{"compound": "Na₄Br₃Cl", "space_group": "Pm3̄m, No. 221", "method": "rev-vdW-DF2", "NaCl–NaBr mixing energy (Fm3̄m endmembers as reference) [meV/atom]": 8.902}